Calculated properties

Fe7GaN2 (Fm-3m)
functional: r²SCAN
400–700 nm absorption cross section per volume of a sphere in water in the small-particle limit: 14 μm²/μm³
700–1350 nm absorption cross section per volume of a sphere in water in the small-particle limit: 5.7 μm²/μm³

HfTi2V (P4/mmm)
functional: r²SCAN
principal component of the electric field gradient at the hafnium site: -8.25 ×10²¹ V/m²
Hf quadrupolar asymmetry parameter ηQ: 0.00
Hf quadrupolar coupling constant CQ (absolute value): 672 MHz
highest NQR transition frequency for Hf: 144 MHz
principal component of the electric field gradient at the titanium site: 1.00 ×10²¹ V/m²
Ti quadrupolar asymmetry parameter ηQ: 0.00

TiNbAlC (P-3m1)
functional: r²SCAN
average Bader volume per Ti atom: 10.1 Å3
average Bader volume per Nb atom: 14.7 Å3
average Bader volume per Al atom: 20.1 Å3
average Bader volume per C atom: 12.0 Å3

C2H3AgN6O2 (P2_1/c)
functional: r²SCAN+rVV10
mean Bader charge on silver atoms: 0.71 e
mean Bader charge on carbon atoms: 0.95 e
mean Bader charge on oxygen atoms: -0.56 e
mean Bader charge on nitrogen atoms: -0.29 e
mean Bader charge on hydrogen atoms: 0.09 e

YCu2As2O4Te2 (C2/m)
functional: r²SCAN
n(Y 4d) per atom summed over filled states: 1.1
mean energy of the filled yttrium 4d states measured from the Fermi level: -5.07 eV
n(Cu 3d) per atom summed over filled states: 9.8
mean energy of the filled copper 3d states measured from the Fermi level: -2.76 eV
n(As 4s) per atom summed over filled states: 1.4
mean energy of the filled arsenic 4s states measured from the Fermi level: -8.78 eV

Mg5Au6 (Immm)
functional: r²SCAN
free-carrier plasma energy without interband screening: 6.80 eV
lowest bare plasma energy over all polarisations: 5.92 eV
lowest bulk plasmon energy: 7.81 eV
localized surface plasmon resonance quality factor −ε1/ε2 at 633 nm: 1.6
solar absorptance of an opaque sample: 17 %
visible light transmission (VLT) through a 10 nm film: 23 %

La5CoSb2 (Pbam)
functional: r²SCAN+rVV10
La-5d N(EF) per eV per La atom: 0.84
La-4f N(EF) per eV per La atom: 0.080
Co-3d N(EF) per eV per Co atom: 0.35
Sb-5s N(EF) per eV per Sb atom: 0.007
Sb-5p N(EF) per eV per Sb atom: 0.13

potassium lithium molybdate (KLiMoO4) (Cc)
functional: r²SCAN
electron effective mass for density of states calculations: 18 m0
Nc at 300 K: 2e+21 cm^-3
energy of the next conduction band above the lowest one: 0.01 eV
hole eff. mass: 9.3 m0
hole DOS effective mass: 9.9 m0
VB effective density of states at 300 K: 7.8e+20 cm^-3

Ba2CeUAs4 (P2/m)
functional: HSE
calculated direct band gap: 0.65 eV

ScWReO8 (P3m1)
functional: r²SCAN+rVV10 shifted to the HSE06 gap
ordinary refractive index at 589 nm: 1.97
real part of the refractive index for E ∥ c at 589 nm: 2.00

C12H12N4O3 (P-1)
functional: r²SCAN+rVV10
compression modulus: 17 GPa

CsNa2SbBr6 (R3)
functional: HSE
calculated direct band gap: 3.93 eV
calculated band gap including spin-orbit coupling: 3.61 eV
calculated spin-orbit-corrected direct band-gap energy: 3.61 eV

TlNpBr5 (C2/c)
functional: r²SCAN+rVV10 shifted to the HSE06 gap
refractive index n (λ → ∞): 2.03
ion-clamped dielectric constant: 4.10
index of refraction at 589 nm: 2.12
static electronic birefringence: 0.109
double refraction for 589 nm light: 0.140
absorption threshold for vertical transitions at α = 1 μm⁻¹: 2.73 eV

Sc2Co3Ni (P63/mmc)
functional: r²SCAN
N(EF): 0.54 per eV per atom

Zr6Ir7Ga16 (Fm-3m)
functional: r²SCAN
ε1 at 633 nm: 11
imaginary part of the dielectric function at 633 nm: 21

Ni4RuZn5 (Pmmm)
functional: r²SCAN
ΔHf: -0.18 eV atom⁻¹

Ta2Nb3Al (Cmmm)
functional: r²SCAN
mean atomic volume: 17.7 Å³/atom

LaGeSb (Cmcm)
functional: r²SCAN+rVV10
optical reflectivity R at 450 nm: 45 %
optical reflectivity R at 550 nm: 48 %
optical reflectivity R at 633 nm: 47 %
optical reflectivity R at 650 nm: 48 %

RhPdPt2 (P4/mmm)
functional: r²SCAN
magnetic moment at the Rh site: 0.81 μB
magnetic moment at the Pd site: 0.49 μB
magnetic moment at the Pt site: 0.35 μB

Hf3ZrBN3 (Pm-3m)
functional: r²SCAN
400–700 nm absorption cross section per volume of a sphere in water in the small-particle limit: 29 μm²/μm³
700–1350 nm absorption cross section per volume of a sphere in water in the small-particle limit: 8.2 μm²/μm³

ScZn4Ga2 (Cmmm)
functional: r²SCAN
mean Bader charge on scandium atoms: 1.53 e
mean Bader charge on zinc atoms: -0.05 e
mean Bader charge on gallium atoms: -0.67 e

Cr3Ga (Pm-3n)
functional: r²SCAN
Ga quadrupolar coupling constant CQ (absolute value): 10.9 MHz
highest NQR transition frequency for Ga: 5.45 MHz

SrBr2·6H2O (P321)
functional: r²SCAN+rVV10
average Bader volume per Sr atom: 16.4 Å3
average Bader volume per O atom: 18.1 Å3
average Bader volume per H atom: 2.3 Å3
average Bader volume per Br atom: 39.1 Å3

Sr2MgAsP (Cmc2_1)
functional: r²SCAN+rVV10
principal component of the electric field gradient at the magnesium site: -1.06 ×10²¹ V/m²
Mg quadrupolar asymmetry parameter ηQ: 0.72
Mg quadrupolar coupling constant CQ (absolute value): 5.09 MHz
highest NQR transition frequency for Mg: 1.41 MHz
principal component of the electric field gradient at the arsenic site: -7.24 ×10²¹ V/m²
As quadrupolar asymmetry parameter ηQ: 0.88